the gas-phase dissociative ionization e⁻ + Hthd → (CH3)3CC(O)CHC(OH)C(CH2)(CH3)2⁺ (rearranged) + H + 2 e⁻, parent molecule: 2,2,6,6-tetramethyl-3,5-heptanedione (enol)
functional: r²SCAN-D4//ωB97X-D3(BJ)
thermochemical threshold energy at 0 K: 9.47 eV